MgV10Cu7 in Amm2, (001) surface / RPBE (remark: on the MgCu side of (001), C next to Cu, O to Mg) / barrier to splitting adsorbed CO2 in RPBE: 1.18 eV / barrier to splitting gaseous CO2 in RPBE: 0.34 eV / transition-state energy for splitting CO2 in RPBE: 0.34 eV